Computed values

free-standing (100) slab of antipolar orthorhombic (Pbca) ZrO<sub>2</sub> with 6 cation layers, Miller indices referred to a 10.1 × 5.3 × 5.1 Å cell, under -3% biaxial strain, clean surfaces by HSE06 on r2SCAN+rVV10 geometries (remark: not checked against measurements; it may have no barrier to the lower form; only metastable; the k-mesh can miss a band edge) => ionisation energy (face with the higher vacuum level) 8.39 eV, ionisation energy (face with the lower vacuum level) 8.35 eV, electron affinity (face with the higher vacuum level) 3.42 eV, electron affinity (face with the lower vacuum level) 3.38 eV
freestanding (111)-oriented HfO<sub>2</sub> thin film 6 cation layers thick, cut from the ferroelectric orthorhombic Pca2_1 phase, polar axis c, with 1 × (OH⁻ added on the positive face and H⁺ added on the negative face), doped with 1 La for Hf and 1 interstitial H per 45 Å² cell, dopants in the outermost cation layer at the polarization's positive face by one-shot HSE06 on r2SCAN+rVV10 orbitals and geometries (remark: not checked against measurements; includes a lasting rearrangement of the host; sensitive to the arrangement of H; the k-mesh can miss a band edge) => ionisation energy (polarization's positive face) 6.87 eV, ionisation energy (polarization's negative face) 7.05 eV, electron affinity (polarization's positive face) 0.89 eV, electron affinity (polarization's negative face) 1.07 eV, theoretical band gap (counting any surface states) 5.98 eV
7-cation-layer free-standing (0001) slab of hexagonal wurtzite AlN (P63mc), 2×2 supercell, 3 × (OH⁻ on the +P face, H⁺ on the −P face), 1 Y_Al per 33 Å² cell in the outermost −P cation layer by r2SCAN+rVV10 (remark: not checked against measurements; includes a lasting rearrangement of the host; sensitive to the arrangement of H; the k-mesh can miss a band edge) => ionisation energy (polarization's positive face) 5.37 eV, ionisation energy (polarization's negative face) 1.51 eV, electron affinity (polarization's positive face) 4.96 eV, electron affinity (polarization's negative face) 1.09 eV, theoretical band gap (counting any surface states) 0.42 eV
unsupported ultrathin film of rutile-phase TiO<sub>2</sub> (P42/mnm) consisting of 6 cation planes parallel to (110), 2×1 cell, bare faces, 2 gallium in place of titanium and 1 oxygen vacancy per 38 Å² cell, dopants in the middle layers by r2SCAN+rVV10 (remark: not checked against measurements; the k-mesh can miss a band edge) => ionisation energy (face with the higher vacuum level) 7.74 eV, ionisation energy (face with the lower vacuum level) 7.36 eV, electron affinity (face with the higher vacuum level) 5.72 eV, electron affinity (face with the lower vacuum level) 5.34 eV, theoretical band gap (counting any surface states) 2.02 eV
a free-standing (001) film of 6 cation layers cut from polar orthorhombic (Pca21) Hf0.5Zr0.5O2, polar axis c, Hf and Zr in alternate planes, 1×2 cell, with 2 × (OH⁻ added on the positive face and H⁺ added on the negative face), doped with 1 Be for Hf and 1 O vacancy per 53 Å² cell, dopants in the middle layers by one-shot HSE06 on r2SCAN+rVV10 orbitals and geometries (remark: not checked against measurements; the doped film is only metastable; sensitive to the arrangement of H; the k-mesh can miss a band edge) => ionisation energy (polarization's positive face) 7.87 eV, ionisation energy (polarization's negative face) 6.15 eV, electron affinity (polarization's positive face) 3.04 eV, electron affinity (polarization's negative face) 1.31 eV, theoretical band gap (counting any surface states) 4.84 eV
M-phase (P21/c) ZrO<sub>2</sub> (-111) film with 6 layers of metal ions and vacuum on both sides, bare, doped with 1 Nb for Zr and 1 N for O per 44 Å² cell, dopants in the middle layers by r2SCAN+rVV10 (remark: not checked against measurements; the k-mesh can miss a band edge) => ionisation energy (face with the higher vacuum level) 6.85 eV, ionisation energy (face with the lower vacuum level) 6.79 eV, electron affinity (face with the higher vacuum level) 3.35 eV, electron affinity (face with the lower vacuum level) 3.29 eV, theoretical band gap (counting any surface states) 3.49 eV
isolated slab with 8 metal-atom layers built from bulk P42/nmc HfO<sub>2</sub> in the (110) orientation, indices referred to a 3.6 × 3.6 × 5.2 Å cell, in-plane lattice parameters optimized, as-cut areas used, clean surfaces by HSE06 on r2SCAN+rVV10 geometries (remark: this method missed its lab check; the k-mesh can miss a band edge) => ionisation energy (from the bulk band edge, face with the higher vacuum level) 9.15 eV, ionisation energy (from the bulk band edge, face with the lower vacuum level) 9.06 eV
M-phase (P21/c) Hf<sub>0.5</sub>Zr<sub>0.5</sub>O<sub>2</sub> (-111) film with 6 layers of metal ions and vacuum on both sides, Hf and Zr alternating by plane, 2×1 in-plane cell, bare surfaces, substitutional Y on Hf (2) and O vacancies (1) per 88 Å² cell, dopants in the middle of the film by r2SCAN+rVV10 (remark: not checked against measurements; the k-mesh can miss a band edge) => ionisation energy (face with the higher vacuum level) 6.88 eV, ionisation energy (face with the lower vacuum level) 6.71 eV, electron affinity (face with the higher vacuum level) 3.14 eV, electron affinity (face with the lower vacuum level) 2.97 eV, theoretical band gap (counting any surface states) 3.74 eV